Q: What does r²SCAN+rVV10 give for the initially clean α-Al2O3(1-102) surface after adsorption of 4.1 HF molecules per nm² (1.22 nm² slab cell)?
A: The mean net atomic charge (Bader) before modification, surface O that gains 1 added H neighbors is -1.70 e, the mean Bader charge of surface O bonded to 1 added H, after modification is -1.54 e, the ⟨d(O–Al)⟩ of the intact back bonds before modification for surface O bonded to 1 of the added H atoms is 1.845 angstrom and the ⟨d(O–Al)⟩ of the intact back bonds after modification for surface O bonded to 1 of the added H atoms is 1.975 angstrom.

Task: estimate the r²SCAN+rVV10 result for O/H-Ge(110) (one H atop every surface Ge, 1.5 O per nm²) (1.36 nm² slab cell).
Answer: mean net atomic charge (Bader) before modification, surface Ge that gains 1 added O neighbors 0.31 e, mean Bader charge of surface Ge bonded to 1 added O, after modification 0.65 e, avg. Ge-Ge back bond length, surface before modification, intact bonds, surface Ge with 1 added O 2.433 angstrom and mean bond distance from surface Ge carrying 1 added O to its back-bonded Ge neighbours, intact bonds, after modification 2.439 angstrom